Calculated properties

CIN (Pmmn) was studied in optB88-vdW, where its hole eff. mass (directional harmonic avg.) equals 1.082 m_e. Within MACE-MPA-0 (machine-learned potential), Ni6MnZr (No. 123) is found to have a VRH shear modulus G of 88.54 GPa, a Young's modulus (Voigt–Reuss–Hill average) of 229.6 GPa, a single-crystal elastic constant C11 of 318.6 GPa, a single-crystal elastic constant C12 of 106.8 GPa, a single-crystal elastic constant C13 of 143.7 GPa and a single-crystal elastic constant C33 of 267.2 GPa. Within HSE06 hybrid DFT, C8H32B6CrO2 (No. 14) (at 1.5 GPa) (remark: not the ground state; doubtful: the cells may be in different spin or electronic states, so their differences needn't come from the stated change) is found to have a magnetic moment of 0.08 μB/atom. Within HSE03, C6N4 (P21/c) is found to have a calculated lowest direct bandgap of 3.050 eV. Within HSE06 hybrid DFT, Ta2NiCo6Si2 (No. 156) is found to have an average volume per atom of 11.8 Å3/atom. CdHg2ZnS4 (P1) was studied in HSE06 hybrid DFT, where its mass per unit volume equals 6.048 g/cm^3, its mean nearest-neighbor separation equals 2.454 angstrom, its cell parameter a equals 7.073 angstrom, its lattice parameter b equals 7.091 angstrom and its length of lattice vector c equals 8.203 angstrom. TaAgLi2Se2S2 (No. 42) was studied in GGA-PBEsol (remark: doubtful), where its hole eff. mass (directional harmonic avg.) equals 1.069 m_e. Within PET-OMat-S (machine-learned potential), Zn3STe2 (No. 1) is found to have an average volume per atom of 23.7 Å3/atom. Within MACE-MPA-0 (machine-learned potential), Mn3Bi (Cmcm) is found to have a bulk modulus B0 of 47 GPa. Within r2SCAN+D4, C4H4N2O3 (No. 2) (at 1.5 GPa) is found to have a hole eff. mass (directional harmonic avg.) of 3.357 m_e. ZrTaVMoS8 (Pmm2) was studied in PBEsol+DMFT, where its maximum long-time d-shell magnetic moment in the paramagnetic phase equals 0.826 Bohr magnetons, its largest instantaneous d-electron local moment equals 1.887 Bohr magnetons and its quasi-particle mass in units of the bare band mass equals 1.653. GaAlS2Te (No. 78) was studied in DFT-LDA (remark: doubtful: it includes the strain energy of another functional's geometry), where its E_f equals -0.76 eV per atom. Ni8IrCoNb2 (No. 115) was studied in GGA-PBEsol (remark: doubtful: two programs disagree under PBEsol), where its magnetic moment equals 0.24 μB/atom. Within GGA-PBEsol, Pt3Cr2 (No. 139) is found to have a mass per unit volume of 16.96 g/cm^3, a mean nearest-neighbor separation of 2.590 angstrom, a cell parameter a of 2.664 angstrom, a length of lattice vector c of 19.01 angstrom and an average Pt-site bond length (12 nearest neighbors) of 2.699 angstrom. Cu2SiS3 (No. 9) (on the lattice of Cu2SiSe3) was studied in HSE06 hybrid DFT, where its mean nearest-neighbor separation equals 2.208 angstrom and its average S-site bond length (4 nearest neighbors) equals 2.437 angstrom. Within HSE06 hybrid DFT, In3Cu2Ti3 (No. 189) is found to have a calculated energy gap of 0.00 eV.